Calculated properties

## YLuC3N6 (Cm), on the lattice of YScC3N6
HSE06+BSE results
reflectivity at 589 nm: 14.41 %
refractive index n (λ = 589 nm): 2.224

## CaCoNiSn2 (I-4m2)
PBEsol results
electronic density of states near the Fermi level (within about 0.2 eV): 0.680 states/eV per atom
spin polarization around the Fermi energy: -8.78 %
maximum local spin moment: 0.781 μ_B
uniaxial magnetocrystalline anisotropy constant K_u (positive for easy axis): 0.253 MJ/m³
M_orb for the most magnetic atomic species: 0.083 μ_B
polycrystalline shear modulus in the Voigt-Reuss-Hill approximation: 21.07 GPa

## ZrTiGe2O8 (I-4), +2.4% biaxial strain in the (001) plane, other dimensions held
HSE06 results
calculated band gap: 4.02 eV

## C4H6N4O3Se2 (P-1)
r²SCAN+D3(BJ)-ATM results
calculated band gap: 3.43 eV

## tetragonal Ta5Se4 (I4/m)
CHGNet 0.3.0 (machine-learned potential) results
elastic modulus C44: 12.70 GPa
VRH Poisson's ratio: 0.404
longitudinal wave velocity of the polycrystalline aggregate: 2.515 km s⁻¹
transverse sound velocity v_t of the polycrystalline aggregate: 1.008 km s⁻¹
θ_D from the mean sound velocity: 126.0 K

## tetragonal LiMnAu4Zn2 (P4/mmm)
PET-OMat-S (machine-learned potential) results
remark: not the ground state
polycrystalline shear modulus in the Voigt-Reuss-Hill approximation: 17.86 GPa
E_Hill: 50.46 GPa
elastic modulus C11: 152.3 GPa
elastic modulus C12: 40.11 GPa
elastic modulus C13: 94.01 GPa
elastic modulus C33: 106.2 GPa

## orthorhombic Pd3Ag2Pb (Cmmm)
PET-OMat-S (machine-learned potential) results
mean atomic volume: 17.6 A^3/atom

## orthorhombic FeCo4Cu3 (Pmmm)
PBEsol results
mean atomic volume: 10.9 A^3/atom

## orthorhombic RbTe (Pbam), +1.6% [100] uniaxial strain
LDA results
remark: doubtful
effective mass of electrons: 0.91 m0

## orthorhombic AgAuGa2Se4 (Aem2)
r2SCAN results
total energy with respect to the I-4-ordered phase: 43.66 meV atom⁻¹

## Zr3TiTa2Ge4 (Amm2)
TM results
remark: doubtful: it includes the strain energy of another functional's geometry
E_form: -0.82 eV atom⁻¹

## hexagonal YPd2Tl3 (P6/mmm)
LDA results
remark: doubtful: it includes the strain energy of another functional's geometry
E_form: -0.18 eV atom⁻¹

## tetragonal Pt5Zn (P4/mmm)
OFR2 results
E_form: -0.19 eV atom⁻¹

## tetragonal Y3PtAg2 (P4/mmm)
HSE06 results
calculated band gap: 0.00 eV

## orthorhombic LaCN2F (Cmcm)
SevenNet-0 (machine-learned potential) results
E_form: -1.75 eV atom⁻¹

## Ga3AlN3P (R3m), -1% biaxial strain in the (0001) plane
HSE06 results
calculated band gap: 0.88 eV